We ran DFT-r2SCAN on In at the Σ11 (113)[1-10] symmetric tilt grain boundary in fcc Cu (substituting for Cu 2.2 Å from the boundary plane, one solute atom per 0.85 nm²) (remark: this method missed its lab check) and found that its E<sub>seg</sub> relative to a substitutional site in bulk Cu (negative if bound) is -0.10 eV.